Calculated properties

Task: estimate the r2SCAN+U result for GdMnO3 (Pnma).
Answer: formation energy from the elements -2.98 eV atom⁻¹